crystal	symmetry	theory	mean nearest-neighbour (NN) distance of indium for a coordination number of 3 [angstrom]	mean nearest-neighbour (NN) distance of aluminum for a coordination number of 3 [angstrom]
Al2In4N5As	Cm, #8	r2SCAN	2.186	1.911